DFT results

With r2SCAN+rVV10, we obtain for cubic rocksalt (B1) AlN with calcium and vanadium substituting 16.7% and 8.33% of the cations, respectively (zero stress, one Al₃₆Ca₈V₄N₄₈ special quasirandom structure (SQS)) an average effective coordination number of Al of 5.2, a mean bond length at Al sites of 2.026 Å, an average effective coordination number of V of 4.4, a mean bond length at V sites of 1.916 Å, an average effective coordination number of Ca of 5.8 and a mean bond length at Ca sites of 2.286 Å.

With PBE0-D3(BJ), we obtain for the gas-phase reaction SiHMe(OEt)2 + HF → SiMeF(OEt)2 + H2 a ΔH_rxn at 298 K of -143.2 kJ mol⁻¹ and an entropy change of the reaction at 298 K and 1 bar of -25 J/(mol K).

Calculations on interstitial molecular O₂ in amorphous InGaZnO₄ quenched at 3 K/ps (site beside a cavity, triplet O₂ when q = 0, no metal–O bond at either end) with HSE06 (relaxed in HSE06) (remark: a learned potential made the glass; not checked against measurements, and a related check on crystals missed; one site in one model) yield a transition level ε(0/2−) measured down from the CBM of 0.58 eV, a transition level ε(0/−) measured down from the CBM of 0.74 eV and a transition level ε(−/2−) measured down from the CBM of 0.41 eV.

Calculations on one impact of a neutral 25 eV Ar atom on Mo(110), with half a layer of O in threefold hollows (2×1) (incident along the normal, on a line that passes 0.72 Å from O 1.1 Å above the top and 0.97 Å from Mo 0.1 Å below the top, slab at 0 K) with r2SCAN molecular dynamics (remark: not checked against measurements; one trajectory, not a mean) yield a number of ruptured substrate bonds in the final configuration of 0.00.